{"compound": "CuBr (bulk)", "space_group": "F-43m", "system": "etch reaction CuBr(s) + CO(g) → CuBr(CO)(g)", "method": "RPBE//r2SCAN+rVV10", "remark": "only r2SCAN+rVV10 has a lab check's verdict", "total reaction energy per atom removed [eV]": -0.52}
{"compound": "PbF₂ (bulk)", "space_group": "Fm-3m", "system": "etch reaction PbF2(s) + PMe3(g) → PbF2(PMe3)(g)", "method": "HSE06-D3(BJ)//r2SCAN+rVV10", "remark": "only r2SCAN+rVV10 has a lab check's verdict", "total reaction energy per atom removed [eV]": 1.45}
{"compound": "(111) facet of CdF₂", "system": "reaction Cd* + 2 F* + 2 HNMe2(g) → Cd vacancy + Cd(NMe2)2(g) + 2 HF(g) at a top Cd atom (originally bonded to 7 F), 1.50 nm² surface cell", "method": "ωB97M-V//r2SCAN+rVV10", "remark": "r2SCAN+rVV10 missed its lab check on which materials etch", "total reaction energy per atom removed [eV]": 6.09}
{"compound": "SrF2(111)", "system": "reaction Sr* + 2 F* + PEt3(g) → Sr vacancy + SrF2(PEt3)(g) at a top Sr atom (originally bonded to 7 F), 1.29 nm² cell", "method": "rev-vdW-DF2//r2SCAN+rVV10", "remark": "not checked against measurements", "total reaction energy per atom removed [eV]": 5.43}
{"compound": "ZrF₄ (bulk)", "space_group": "C2/c", "system": "etch reaction ZrF4(s) + Hacnac(g) → ZrF3(acnac)(g) + HF(g) (acnac = 4-iminopent-2-en-2-olate)", "method": "r2SCAN+rVV10", "total reaction energy per atom removed [eV]": 2.43}
{"compound": "NiO (bulk)", "space_group": "Fm-3m", "system": "etch reaction NiO(s) + 2 HCl(g) + 2 PMe3(g) → NiCl2(PMe3)2(g) + H2O(g)", "method": "r2SCAN+rVV10", "remark": "another spin state is close in energy", "total reaction energy per atom removed [eV]": -2.27}
{"compound": "GeO₂ (bulk)", "space_group": "P42/mnm", "system": "etch reaction GeO2(s) + 4 HCOOH(g) → Ge(HCOO)4(g) + 2 H2O(g)", "method": "RPBE//r2SCAN+rVV10", "remark": "only r2SCAN+rVV10 has a lab check's verdict", "total reaction energy per atom removed [eV]": 0.47}
{"compound": "BaF2(111)", "system": "reaction Ba* + 2 F* + CH3OH(g) → Ba vacancy + BaF(OCH3)(g) + HF(g) at a top Ba atom (originally bonded to 7 F), 1.48 nm² cell", "method": "HSE06-D3(BJ)//r2SCAN+rVV10", "remark": "r2SCAN+rVV10 missed its lab check on which materials etch", "total reaction energy per atom removed [eV]": 6.59}